Calculated properties

We ran optB88-vdW//r²SCAN+rVV10 on the reaction MoOF4 → MoOF4* (in which the surface's Si-H bond parts) on Si(100)-(2×1) with H-Si-Si-H surface dimers (one H per dimer atom) (1.18 nm² cell) (remark: r2SCAN+rVV10 missed its lab check on barriers; a higher saddle may lie on the way; a spin crossing wasn't calculated; an electron probably moves on adsorption; its electronic state is in doubt; the path was followed in a higher electronic state) and found that its activation energy from the adsorbed state is 1.28 eV. We ran rev-vdW-DF2//r²SCAN+rVV10 on the reaction Ru(C6H6)(chd·H)* + H2 → RuH(C6H6)(chd·H)* + H* (with that H on an atom that held the fragment, and then RuC12H16 leaves to the gas) on amorphous SiO2 with 4.1 OH per nm², carrying the product of O-H* + Ru(C6H6)(chd) → O-Ru(C6H6)(chd·H)* (1.45 nm² cell) (remark: not checked against measurements; a lower path may exist; one patch of a glass that a learned potential made; the precursor's own reaction is doubtful; the reference surface relaxed to a lower form; the slab has a lower form) and found that its activation energy from the adsorbed state is 0.84 eV and its ΔE‡ relative to the separated reactants is 0.76 eV. We ran rev-vdW-DF2//r²SCAN+rVV10 on the reaction N-H* + Mo(MeCp)(CO)2(NO) → N-Mo(CO)2(NO)* + MeCpH (Mo(MeCp)(CO)2(NO) = dicarbonyl(methylcyclopentadienyl)(nitrosyl)molybdenum) on amorphous Si3N4 with 4.3 NH2 and 4.3 NH per nm² (1.16 nm² cell) (remark: r2SCAN+rVV10 missed its lab check on barriers; its edge-sharing tetrahedra may be unusually reactive; one patch of a glass that a learned potential made; the slab has a lower form) and found that its activation energy from the adsorbed state is 1.49 eV and its ΔE‡ relative to the separated reactants is 0.73 eV. We ran HSE06-D3(BJ)//r²SCAN+rVV10 with a ωB97M-V cluster correction on the reaction F* + H* → HF(g) (recombinative desorption) at two bonded surface atoms (Si-F and Ge-H) on otherwise hydrogen-terminated Si(110) surface (1.25 nm² cell) (remark: r2SCAN+rVV10 missed its lab check on barriers) and found that its barrier height ΔE‡ is 2.92 eV, its reverse activation energy relative to the adsorbed products is 0.29 eV and its overall energy barrier including desorption (largest rise from any state to a subsequent one) is 2.92 eV.